First-principles data

We ran AMSET, without screening, in r²SCAN with spin-orbit coupling on TlCuHfS3 (Cmcm) (temperature: 900, carriers: electrons, doping: 19) and found that its electron mobility at 900 K (AMSET) is 3 cm²/Vs, its AMSET thermopower at n = 10¹⁹ cm⁻³ and T = 900 K is -555 μV K⁻¹ and its maximum n-type power factor at 900 K (AMSET) is 13.4 μW/(cm K²).
When InI$_{3}$ (indium triiodide) (P-3, #147) is calculated with r²SCAN, the formation energy from the elements is -0.60 eV atom⁻¹. Experimentally, InI3 (P21/c) has a formation enthalpy of -239 kJ/mol.
We ran r²SCAN+U on BaNiO2 (P6/mmm) and found that its net magnetization is 0.00 μ_B/atom.
When B2P2O7F2 (R-3) (gap: G0W0) is calculated with G0W0@r²SCAN, the calculated minimum direct G0W0 band gap without excitonic effects is 11.35 eV.
We ran r²SCAN+U on AlMoO$_{3}$ (P-6m2, #187) and found that its shear modulus G is 88 GPa and its elastic modulus (E) is 233 GPa.
We ran r²SCAN with the coupling to phonons on ZrNbN (P4/mmm, #123) (spin-orbit: if heavy) and found that its Sommerfeld coefficient γ (r2SCAN, SOC-corrected where applicable) is 7.31 mJ/(mol K²).
When Hf$_{3}$(CN$_{2}$)F$_{10}$ (C2/m, #12) is calculated with r²SCANh, the ε$_{s}$ is 6.4.
When Ti$_{4}$SnC$_{3}$ (P6$_{3}$/mmc, #194) is calculated with r²SCAN, the room-temperature resistivity is 21.2 micro-ohm cm.